Computed values

optB88-vdW gives Lu3K3Se2S4 (space group C2/m, No. 12) (remark: doubtful: it includes the strain energy of another functional's geometry) a ΔE_mix vs. P-3m1 KLuSe2 and P-3m1 KLuS2 of 6.296 meV/atom.